Calculated properties

H adsorbed on the Si-terminated (112) surface of tetragonal WSi₂ with 16.9 preadsorbed F atoms per nm², 1.24 nm² cell
functional: rev-vdW-DF2
remark: the surface itself rearranges; the layer rearranges into a lower form than its reference; the layer has a lower arrangement that the search missed; may include a further rebuilding of the surface
shortest bond from adsorbate H to surface W: 1.74 Å